Task: estimate the DFT-r2SCAN result for GaNbO3 [Fd-3m].
Answer: cell volume per atom 14.4 Å³ per atom

Q: What does DFT-r2SCAN give for Ba2Ru2Sb4Zn [P4/nmm]?
A: The cell volume per atom is 26.6 Å³ per atom.